Simulation summary

r²SCAN on r²SCAN+rVV10 geometries run on Mo(110) with half a monolayer of O adsorbed at three-fold hollows in a (2×1) pattern, surface Mo atom (bonded to 2 O and 10 Mo, and to N of the adsorbate; 1.1 Å below the adsorbate-free surface's top heavy atom) beside intact adsorbed Zr(NMe2)4, coverage 0.89 per nm² (remark: partly dissociated, with a bond stretched by over 18%) finished: Bader atomic charge q(Mo) in the electronic ground state = 0.63 e, Bader charge of Mo with the core hole (hole charge included) = 0.17 e
CCSD(T)//ωB97X-D3(BJ) run on process CFBr₂I(g) + e⁻ → CFBrI(g) + Br⁺(g) + 2e⁻ finished: thermodynamic threshold energy at 0 K = 14.14 eV
PBE0-D3(BJ) on r²SCAN+rVV10 geometries run on amorphous SiBCN with 8 at.% H (Si₂₈B₂₄N₅₄C₈H₁₀ model), reaction B-C + H2 → B-H + H-C of one molecule with one B-C bond, lowest found in a search over such bonds (remark: the same calculation in r2SCAN+rVV10 missed its lab check on reaction energies; the glass is a bond-switching model; this glass's gap and easiest reactions may be those of defects; the attacked bond doesn't fully break) finished: product-state energy with the free molecule plus empty glass as the zero of energy (negative = more stable) = -1.52 eV
scalar-relativistic CCSD(T) run on S–La pair (neutral atoms, isolated), lowest electronic state found, classical scattering by the repulsive part of the potential, by centre-of-mass energy (remark: not checked against measurements) finished: momentum-transfer cross section at 100 eV = 4.70 Å², momentum-transfer cross section at 300 eV = 2.80 Å², momentum-transfer cross section at 1000 eV = 1.37 Å²